DFT results

| Compound | Symmetry | Case | Method | Remark | Result |
|---|---|---|---|---|---|
| o-HfO2 | Pca21, No. 29 | complex of a Si substitutional on Hf and a Ta substitutional on Hf (Si_Hf–Ta_Hf) | DFT-r2SCAN | some electrons of Si_Hf–Ta_Hf(-4) may be the host's own; the host may rearrange around Si_Hf–Ta_Hf(-4) | transition level (4-/2-) above Ev 4.62 eV |
| monoclinic InSbF4 | P21/c, No. 14 | - | DFT-HSE06 | - | calculated single-layer band gap 4.94 eV |